First-principles data

We ran r²SCAN on Cu₂HgSiSe₂S₂ (Fmm2) and found that its computed band gap E_g is 0.53 eV.

We ran r²SCAN on thermessaite (K₂Al(SO₄)F₃) and found that its K-projected mean phonon frequency is 122 cm-1, its Al-projected mean phonon frequency is 446 cm-1, its S-projected mean phonon frequency is 693 cm-1, its O-projected mean phonon frequency is 522 cm-1 and its F-projected mean phonon frequency is 317 cm-1.

We ran r²SCAN on Sr2WN3 (P-1) (at 300 K) and found that its percentage ratio of third-order to harmonic forces under classical thermal sampling is 15, its four-phonon scattering as a percentage of all scattering of heat-carrying phonons is 7 and its tunnelling contribution as a percentage of thermal conductivity is 7.

When CdBe₄Te₅ (I4̄m2) is calculated with r²SCAN+rVV10, the percent change in lattice parameter a per 1% change in volume is 0.36 and the percentage change in lattice constant c for a volume change of 1% is 0.29.

When electrons in LuTa3O9 (P21/m) is calculated with r²SCAN with spin–orbit coupling, the thermoelectric power (TEP) at 600 K with doping of 1e+18 per cubic centimetre is -696 μV K⁻¹, the thermoelectric power (TEP) at 600 K with doping of 1e+19 per cubic centimetre is -498 μV K⁻¹, the thermoelectric power (TEP) at 600 K with doping of 1e+20 per cubic centimetre is -303 μV K⁻¹ and the thermoelectric power (TEP) at 600 K with doping of 1e+21 per cubic centimetre is -125 μV K⁻¹.

When stannite-type Ag₂ZnSnS₄ is calculated with r²SCAN (remark: signs depend on the cell's orientation), the piezoelectric strain constant d14 is 11.1 pC/N and the piezoelectric strain constant d36 is 6.3 pC/N.

When holes in C₆H₈O₄Zn (P1̄) is calculated with r²SCAN with spin–orbit coupling (remark: The holes are so heavy that they may hop rather than move in bands, which the calculation assumes), the thermoelectric power (TEP) at 600 K with doping of 1e+18 per cubic centimetre is 747 μV K⁻¹, the thermoelectric power (TEP) at 600 K with doping of 1e+19 per cubic centimetre is 549 μV K⁻¹, the thermoelectric power (TEP) at 600 K with doping of 1e+20 per cubic centimetre is 351 μV K⁻¹ and the thermoelectric power (TEP) at 600 K with doping of 1e+21 per cubic centimetre is 159 μV K⁻¹.

We ran r²SCAN on chalcopyrite CuBSe₂ and found that its Cu-projected mean phonon frequency is 136 cm-1, its B-projected mean phonon frequency is 523 cm-1 and its Se-projected mean phonon frequency is 189 cm-1.